Calculated properties

PBE0-D3(BJ) on r2SCAN+rVV10 geometries run on SiO₂ glass, reaction Si-O + HF → Si-F + H-O of one molecule with one Si-O bond, breaking one 1.63 Å bond, chosen for its low saddle-point energy, between an attacked Si with 4 O ligands and a leaving O linking 2 Si at an angle of 125° (remark: barely checked against measurements; a learned potential made the glass; probably about 0.2 eV too low, to judge by coupled cluster on molecules) finished: transition-state energy (relative to the free gas and the empty glass) = 0.57 eV, activation barrier (from the molecule's lowest state beside the bond) = 0.89 eV
hybrid DFT (HSE06) run on diamond cubic Si, C-B pair (Cᵢ–B_Si), energetically preferred configuration in each charge state finished: change in formation energy at a hydrostatic volume change of -1.5% (charge -1, Fermi level at the valence band top) = -37 meV, change in formation energy at a hydrostatic volume change of +1.5% (charge -1, Fermi level at the valence band top) = 34 meV, change in formation energy at -1% strain under uniaxial stress along [110] in the most favourable orientation (charge -1, Fermi level at the valence band top) = -198 meV